DFT results

Compound; Space group; Case; Method; Remark; Result
Ti2TaBi; -; (110) film, about 12 Å thick, with Sb for the outermost Bi; DFT-PBEsol; -; density of states within about 0.2 eV of the Fermi level 0.868 states/eV per atom
Sc2In3; P4/m; -; WC; -; density of states within about 0.4 eV of the Fermi level 0.714 states/eV per atom
Rh1 Sn1 Y2(0 1 0) surface; P2₁/m; 3.9 Å thick layer; DFT-r2SCAN; -; density of states within about 0.2 eV of the Fermi level 0.793 states/eV per atom
Al4 Pt1 Ru3; Pmmm; Ge_Al center (next to 6 Al, 2 Pt and 6 Ru), 1 out of 16; mBEEF; doubtful: it includes the strain energy of another functional's geometry; substitution energy 0.8 eV
Sc2 Sn1 Zn2(1 0 0) surface; P4/mbm; 13.6 Å thick layer; v2-sregTM; -; density of states within about 0.2 eV of the Fermi level 0.687 states/eV per atom
HfZrS3Se; C2/m; sheet, 3 layers; HSEsol; -; "computed smallest direct gap 1.520 eV; hole mass (harmonic mean over directions) 0.238 m_e"
Ba4 Br1 F1 N2; R-3m; C_N center, 1 out of 8; DFT-r2SCAN; doubtful; largest spin moment on one atom 0.679 μB
Cl2 Fr4 O1; -; (100)-oriented film, thickness ≈ 14 Å, indices referred to the ordered cell; HISS+SOC; -; computed smallest direct gap 1.791 eV